Simulation summary

Within LAK on r2SCAN geometries, an O atom (bonded to 3 In and 1 Ga; 3.01 Å from the defect) at an O vacancy (charge +2; the missing O was bonded to 1 Ga and 2 Zn; nearest metals Ga at 2.0 Å, Zn at 2.1 Å, Zn at 2.7 Å, Ga at 3.1 Å and Ga at 3.1 Å) in InGaZnO4 (amorphous, quench rate = 3 K/ps) (remark: such values missed their lab check; a learned potential made the glass; the structure isn't a minimum in HSE06; includes a lasting rearrangement of the glass) is found to have a ¹⁷O quadrupolar coupling constant C_Q of -2.11 MHz.